Computed values

* cubic carbon [Fd-3m, no. 227], in shear on (111) along [11-2], other stresses relaxed: DFT (r2SCAN) volume change (at 1.4% shear strain) 0.0 %, volume change (at 3.5% shear strain) 0.0 %, volume change (at 7% shear strain) 0.1 %, volume change (at 10.5% shear strain) 0.3 %, volume change (at 14% shear strain) 0.5 %, volume change (at 17.5% shear strain) 0.7 %